Calculated properties

According to EAM (force field), PtCoZr$_{4}$ (space group P4/mcc) has a lowest q = 0 optical phonon frequency ν$_{opt}$ (minus sign if imaginary) of 66.72 cm⁻¹.

According to HSE06+D3(BJ), sulfur-site chlorine (ClS) (site 7 of 7) in ordered WS$_{1.75}$Te$_{0.25}$ (space group Pm) (on 1 of 28 sublattice sites) (remark: doubtful: it includes the strain energy of another functional's geometry) has a substitution energy of 1.70 eV.

At the DFT-PBEsol level, the (101) Ti$_{6}$CSb$_{2}$ surface (space group Fm$\bar{3}$m) (19.1 Å thick film) shows a mean distance to the closest neighbouring atom of 2.271 angstrom, a geometric slab thickness excluding atomic radii of 17.12 angstrom and a minimum interatomic distance of 2.029 angstrom.

At the DFT-HSE06 level, a neutral vacancy on the tellurium sublattice (VTe) in ordered Cd$_{0.75}$Zn$_{0.25}$Se$_{0.75}$Te$_{0.25}$ (space group R3m) (relative to the pure elements, supercell of 32 atoms) shows a defect formation enthalpy ΔH$_{f}$ of 2.58 eV.

According to DFT-r2SCAN, a neutral Co vacancy in Mg2Ir5CoB2 (space group P4/mbm) (40-atom cell) has an average DOS within approximately ±0.4 eV of the Fermi level of 0.431 states/eV per atom, a spin polarisation near the Fermi level of -18.58 %, a total spin moment per cell of 9.085 μB and a maximum atom-resolved spin moment of 2.347 μB.

At the r²SCAN+SOC level, a neutral vacancy on the germanium sublattice (v$_{\mathrm{Ge}}$) in VTi$_{3}$Si$_{2}$Ge$_{2}$ (space group Pmmm) (relative to the pure elements, supercell of 32 atoms) shows a defect formation enthalpy ΔH$_{f}$ of 2.02 eV.

According to PET-MAD-S 1.6 (machine-learned potential), MoWSb3 (space group Cm) has a bulk modulus B of 96 GPa.

According to r²SCAN+D3(BJ)-ATM, P substituting for Bi in tetragonal zircon BiVO4 (space group I41/amd) (1 in 6) has a calculated largest spacing between adjacent energy levels near the Fermi level of 2.116 eV and a calculated ε(lowest unoccupied) − ε(highest occupied) of 2.116 eV.

At the DFT-HSE06 level, a neutral vacancy on the indium sublattice (VIn) in InAgPt$_{6}$ (space group P4/mmm) (supercell size: 32 atoms) shows an average DOS within approximately ±0.4 eV of the Fermi level of 0.656 states/eV per atom.

At the DFT (LDA) level, a neutral W vacancy in WMoAl2 (space group P4mm) (32-atom cell) shows an average DOS within approximately ±0.4 eV of the Fermi level of 0.525 states/eV per atom.

According to r²SCAN+SOC, a neutral vacancy on the niobium sublattice (v$_{\mathrm{Nb}}$) (site 1 of 3) in V$_{2}$WNb$_{3}$C$_{6}$ (space group Pm) (relative to the pure elements, supercell of 24 atoms) (remark: doubtful: it includes the strain energy of another functional's geometry) has a defect formation enthalpy ΔH$_{f}$ of 4.28 eV.

According to DFT-HSE06, the (010) SnCdTlKTe$_{4}$ surface (space group I222) (12.6 Å thick film) has a calculated direct band gap of 2.057 eV.